Simulation summary

crystal	space group	system	theory	remark	density of states within about 0.2 eV of the Fermi level [states/eV per atom]
Mo3Cr4	I4/mmm, tetragonal	-	HISS	-	0.433
WAlN2	P3m1, trigonal	(11-20) surface plane, slab thickness = 7.5 Å	GGA-PBEsol	-	0.234
CaYIr2Ga	Imm2, orthorhombic	(010) surface plane, slab thickness = 8.6 Å	GGA-PBEsol	doubtful	0.565
V3Cr5	P4/mmm, tetragonal	-	HSE	-	0.484